DFT results

compound, case, method, relative contribution of the named vibration to the band [%]
(101)-oriented alpha-cristobalite SiO₂ with 4.9 Q3 Si-OH surface sites per nm², "band of the rock of CH3 bonded to Si (mixed with the antisymmetric Si-C stretch of CH3 bonded to Si; the 2nd highest in wavenumber of 3 such; 2 modes per cell) at the reacting site before the step O-SiMe3* + ZrCp(NMe2)3 → O-Zr(C5H5)(NMe2)2* + SiMe3(NMe2) (earlier: SiMe3(NMe2) binds at O-H and loses NMe2 as HNMe2), 1.6 nm² cell", r²SCAN+rVV10, 58